Computed values

Within GGA-PBE, monoclinic F2LiRb in C2/c, monoclinic (ε_[100] = +1%, uniaxial) (remark: doubtful) is found to have a hole effective mass (harmonic mean over directions) of 6.993 mₑ. GeSn5N8 in F-43m (+3% uniaxial strain along [001]) was studied in r²SCAN (remark: doubtful), where its hole effective mass (harmonic mean over directions) equals 0.769 mₑ. A 2D form of Sb2SeTe2 was studied in WC, where its hole effective mass (harmonic mean over directions) equals 0.227 mₑ. Within r²SCAN, Mg2GeSiO6 in Cc (+4.5% shear strain between [100] and [010]) is found to have a hole effective mass (harmonic mean over directions) of 3.764 mₑ. Hf2Si3C5 in P3m1 was studied in SCAN (remark: doubtful), where its hole effective mass (harmonic mean over directions) equals 1.970 mₑ. Within GGA-PBE, tetragonal AlGa2N4Sc in P-42m, tetragonal (biaxially strained by -1% in the (001) plane) is found to have a hole effective mass (harmonic mean over directions) of 1.562 mₑ. monoclinic O5Pb2S in C2/m, monoclinic (ε_[010] = -1%, uniaxial) was studied in GGA-PBE, where its hole effective mass (harmonic mean over directions) equals 1.993 mₑ, its strain energy per atom equals 0.288 meV/atom and its uniaxial tensile stress (negative in compression) equals -0.543 GPa. Ba2CdHgO4 in Pmn21 was studied in GGA-PBEsol, where its hole effective mass (harmonic mean over directions) equals 1.847 mₑ. Sn2Ge2SeTe3 in Cm (+1.6% uniaxial strain along [001]) was studied in LDA (remark: doubtful), where its hole effective mass (harmonic mean over directions) equals 0.104 mₑ. monoclinic AlGa5N6 in Cm, monoclinic (biaxially strained by +3% in the (001) plane) was studied in GGA-PBE, where its hole effective mass (harmonic mean over directions) equals 0.408 mₑ, its strain energy per atom equals 20.63 meV/atom and its ⟨σ∥⟩ (tension positive) equals 9.268 GPa. Pb2BiTaS6 in C2/m was studied in RPBE, where its hole effective mass (harmonic mean over directions) equals 0.441 mₑ. Within GGA-PBE, 6H-carborundum (+1.8% shear, axes [11-20] and [0001]) is found to have a hole effective mass (harmonic mean over directions) of 0.649 mₑ, a strain energy per atom of 1.708 meV/atom and a τ of 2.885 GPa. As measured, unstrained SiC (6H, P63mc) has a hole mass of 1 m_e (single overall value). Within TPSS, BaSrZr2O6 in P4/mmm (+3% biaxial strain in the (001) plane) (remark: doubtful) is found to have a hole effective mass (harmonic mean over directions) of 1.318 mₑ. beta-silicon(IV) bromide (biaxially strained by +1.5% in the (100) plane) was studied in rev-vdW-DF2, where its hole effective mass (harmonic mean over directions) equals 2.197 mₑ, its strain energy per atom equals 0.208 meV/atom and its ⟨σ∥⟩ (tension positive) equals 0.229 GPa. Within r²SCAN, tetragonal Ba4HfO12Pb2Zr in P4/mmm, tetragonal (remark: doubtful) is found to have a hole effective mass (harmonic mean over directions) of 0.890 mₑ. orthorhombic MgO2Zn in Pmn2_1, orthorhombic (ε_[010] = +3%, uniaxial) was studied in mBJ (remark: doubtful), where its hole effective mass (harmonic mean over directions) equals 1.348 mₑ. A 2D form of tin(II) oxide (SnO) (uniaxial strain of +2% in the sheet plane, transverse to the shortest primitive vector) was studied in WC, where its hole effective mass (harmonic mean over directions) equals 0.956 mₑ, its strain energy per atom equals 0.023 meV/atom and its uniaxial membrane stress (negative in compression) equals 0.090 N/m. Within GGA-PBE, monoclinic BiSe4Ta in C2/c, monoclinic is found to have a hole effective mass (harmonic mean over directions) of 0.381 mₑ and a relative total energy (Cmmm phase taken as zero) of -130.1 meV/atom. Cd5ZnS2Se4 in P3m1 was studied in PBE+D3, where its hole effective mass (harmonic mean over directions) equals 0.312 mₑ. Within rev-vdW-DF2, monoclinic HfPtS4 in P2/m, monoclinic (ε_[001] = +0.8%, uniaxial) (remark: doubtful) is found to have a hole effective mass (harmonic mean over directions) of 0.614 mₑ. Within PBE+D3(BJ), trigonal tungsten sulfide selenide (WSeS) in P-3m1, trigonal (ε_[1-100] = -1.2%, uniaxial) is found to have a hole effective mass (harmonic mean over directions) of 0.729 mₑ, a strain energy per atom of 1.926 meV/atom and a uniaxial tensile stress (negative in compression) of -2.706 GPa. NiBi2SnO6 in R3 was studied in PBE+U, where its hole effective mass (harmonic mean over directions) equals 2.224 mₑ and its maximum local spin moment equals 1.774 μB. Within GGA-PBE, rhombohedral LuO3Sc in R-3c, rhombohedral is found to have a hole effective mass (harmonic mean over directions) of 0.768 mₑ. Within LDA, monoclinic Ge3N8Si3 in Cc, monoclinic is found to have a hole effective mass (harmonic mean over directions) of 1.417 mₑ. Within PBEsol+U, monoclinic CdO8W2Zn in P2, monoclinic (remark: doubtful) is found to have a hole effective mass (harmonic mean over directions) of 1.196 mₑ. Within GGA-PBEsol, orthorhombic As2Ga2InP in Imm2, orthorhombic (under biaxial strain of -3% in the (001) plane, other dimensions fixed) is found to have a hole effective mass (harmonic mean over directions) of 0.111 mₑ, a strain energy per atom of 22.29 meV/atom and a ⟨σ∥⟩ (tension positive) of -5.289 GPa. Within GGA-PBEsol, InGa3Al2N6 in Cm is found to have a hole effective mass (harmonic mean over directions) of 0.548 mₑ. cubic rubidium silicofluoride in Fm-3m, cubic (under uniaxial strain of +1% in the [001] direction, other dimensions fixed) was studied in GGA-PBEsol (remark: doubtful), where its hole effective mass (harmonic mean over directions) equals 8.131 mₑ. monoclinic CdMg2O4Zn in Pm, monoclinic was studied in LDA, where its hole effective mass (harmonic mean over directions) equals 0.709 mₑ. tetragonal AlN2Sc in P4/mmm, tetragonal (+3% shear, axes [100] and [001]) was studied in SCAN, where its hole effective mass (harmonic mean over directions) equals 0.350 mₑ, its strain energy per atom equals 6.350 meV/atom and its τ equals 6.766 GPa. rhombohedral Ga7Te10 in R32, rhombohedral (external pressure of 2 GPa) was studied in r²SCAN, where its hole effective mass (harmonic mean over directions) equals 1.581 mₑ. tetragonal O8PbSiZr2 in I-4, tetragonal was studied in PBE+U (remark: doubtful), where its hole effective mass (harmonic mean over directions) equals 2.749 mₑ.